Computed values

Compound	Space group	Method	Result
Ag3 Mg1 Sc2	P-3m1	DFT (r2SCAN)	interband ε2 (0.5 eV) 95; interband ε2 (0.75 eV) 31; interband ε2 (1 eV) 16; interband ε2 (1.25 eV) 11; interband ε2 (1.5 eV) 9.4; interband ε2 (2 eV) 7.9
Rb1 Sb5 V3	P6/mmm	r2SCAN+rVV10	interband ε2 (3 eV) 11; interband ε2 (5 eV) 10
Au3 Mg2 Y3	P6_3/mcm	DFT (r2SCAN)	interband ε2 (0.5 eV) 80; interband ε2 (0.75 eV) 38; interband ε2 (1 eV) 25; interband ε2 (1.25 eV) 27; interband ε2 (1.5 eV) 30; interband ε2 (2 eV) 16
ZrCrSi	I4/mmm	DFT (r2SCAN)	interband ε2 (3 eV) 13; interband ε2 (5 eV) 9.4
PdPt14Sb	Cmmm	DFT (r2SCAN)	interband ε2 (3 eV) 12; interband ε2 (5 eV) 6.0
Ge2 Mg1 Tm2	P4/mbm	DFT (r2SCAN)	interband ε2 (0.5 eV) 16; interband ε2 (0.75 eV) 20; interband ε2 (1 eV) 19; interband ε2 (1.25 eV) 14; interband ε2 (1.5 eV) 15; interband ε2 (2 eV) 19
B2 C1 Pt2 Sr1	I4/mmm	DFT (r2SCAN)	interband ε2 (0.5 eV) 11; interband ε2 (0.75 eV) 13; interband ε2 (1 eV) 17; interband ε2 (1.25 eV) 20; interband ε2 (1.5 eV) 20; interband ε2 (2 eV) 19
Mg1 Ni1 Zn2	I4/mmm	DFT (r2SCAN)	interband ε2 (3 eV) 17; interband ε2 (5 eV) 5.0
In3 Mg3 Pt1	P6_3/mmc	DFT (r2SCAN)	interband ε2 (3 eV) 9.2; interband ε2 (5 eV) 3.3
CuAuSe4	P2/c	DFT (r2SCAN)	interband ε2 (0.5 eV) 1.4; interband ε2 (0.75 eV) 17; interband ε2 (1 eV) 24; interband ε2 (1.25 eV) 23; interband ε2 (1.5 eV) 17; interband ε2 (2 eV) 12
Cu4 Si3 Th1	P4/mmm	DFT (r2SCAN)	interband ε2 (3 eV) 15; interband ε2 (5 eV) 8.5
C1 Sb3 Zr5	P6_3/mcm	DFT (r2SCAN)	interband ε2 (3 eV) 14; interband ε2 (5 eV) 12
SrRuN3	P2/m	DFT (r2SCAN)	interband ε2 (0.5 eV) 32; interband ε2 (0.75 eV) 35; interband ε2 (1 eV) 22; interband ε2 (1.25 eV) 21; interband ε2 (1.5 eV) 19; interband ε2 (2 eV) 14
Pd1 Zr1	Cmcm	DFT (r2SCAN)	interband ε2 (3 eV) 11; interband ε2 (5 eV) 10
Ti5Zn3	P4/mmm	DFT (r2SCAN)	interband ε2 (3 eV) 12; interband ε2 (5 eV) 5.7
La1 O6 Ta2	C2/m	DFT (r2SCAN)	interband ε2 (3 eV) 1.2; interband ε2 (5 eV) 1.2
V5MoRu4	P4/mmm	DFT (r2SCAN)	interband ε2 (0.5 eV) 75; interband ε2 (0.75 eV) 43; interband ε2 (1 eV) 38; interband ε2 (1.25 eV) 39; interband ε2 (1.5 eV) 39; interband ε2 (2 eV) 36
Pd10 Sr1 Y1	Pmmm	DFT (r2SCAN)	interband ε2 (3 eV) 11; interband ε2 (5 eV) 5.5
Ir1 Rh6 Sc1	Fm-3m	DFT (r2SCAN)	interband ε2 (0.5 eV) 196; interband ε2 (0.75 eV) 101; interband ε2 (1 eV) 69; interband ε2 (1.25 eV) 51; interband ε2 (1.5 eV) 42; interband ε2 (2 eV) 25
S3 Sc8 Se4 Si1	R-3m	DFT (r2SCAN)	interband ε2 (0.5 eV) 30; interband ε2 (0.75 eV) 7.7; interband ε2 (1 eV) 10; interband ε2 (1.25 eV) 16; interband ε2 (1.5 eV) 7.5; interband ε2 (2 eV) 5.9
Ba1 In1 Rh1	P2_1/c	DFT (r2SCAN)	interband ε2 (0.5 eV) 69; interband ε2 (0.75 eV) 31; interband ε2 (1 eV) 21; interband ε2 (1.25 eV) 16; interband ε2 (1.5 eV) 14; interband ε2 (2 eV) 14
filled skutterudite PrFe4P12	-	DFT (r2SCAN)	interband ε2 (0.5 eV) 16; interband ε2 (0.75 eV) 4.9; interband ε2 (1 eV) 3.7; interband ε2 (1.25 eV) 1.7; interband ε2 (1.5 eV) 2.9; interband ε2 (2 eV) 14
C3 Sc2 W2	C2/m	DFT (r2SCAN)	interband ε2 (0.5 eV) 48; interband ε2 (0.75 eV) 36; interband ε2 (1 eV) 28; interband ε2 (1.25 eV) 20; interband ε2 (1.5 eV) 18; interband ε2 (2 eV) 17
Ag1 Ni2 Sc6	Immm	DFT (r2SCAN)	interband ε2 (0.5 eV) 65; interband ε2 (0.75 eV) 45; interband ε2 (1 eV) 38; interband ε2 (1.25 eV) 33; interband ε2 (1.5 eV) 27; interband ε2 (2 eV) 16
In1 Pt2 Sr5	I4/mcm	DFT (r2SCAN)	interband ε2 (0.5 eV) 48; interband ε2 (0.75 eV) 31; interband ε2 (1 eV) 21; interband ε2 (1.25 eV) 21; interband ε2 (1.5 eV) 20; interband ε2 (2 eV) 14
Hf3Ni7P4	C2/m	DFT (r2SCAN)	interband ε2 (0.5 eV) 52; interband ε2 (0.75 eV) 35; interband ε2 (1 eV) 26; interband ε2 (1.25 eV) 26; interband ε2 (1.5 eV) 24; interband ε2 (2 eV) 20
C1 Cl3 Gd3	I4_132	DFT (r2SCAN)	interband ε2 (3 eV) 4.0; interband ε2 (5 eV) 3.2
Al2 Ga1 Pd8	C2/m	DFT (r2SCAN)	interband ε2 (0.5 eV) 81; interband ε2 (0.75 eV) 40; interband ε2 (1 eV) 26; interband ε2 (1.25 eV) 23; interband ε2 (1.5 eV) 20; interband ε2 (2 eV) 16
La2Ru2Si	C2/c	DFT (r2SCAN)	interband ε2 (3 eV) 17; interband ε2 (5 eV) 8.6
V3Mo3Si2	Pmm2	DFT (r2SCAN)	interband ε2 (3 eV) 26; interband ε2 (5 eV) 9.8
Hf2 Ru3 Sn1	P4/mmm	DFT (r2SCAN)	interband ε2 (3 eV) 20; interband ε2 (5 eV) 12
Al1 Ga6 Y1	P4/mmm	DFT (r2SCAN)	interband ε2 (0.5 eV) 149; interband ε2 (0.75 eV) 141; interband ε2 (1 eV) 92; interband ε2 (1.25 eV) 63; interband ε2 (1.5 eV) 62; interband ε2 (2 eV) 33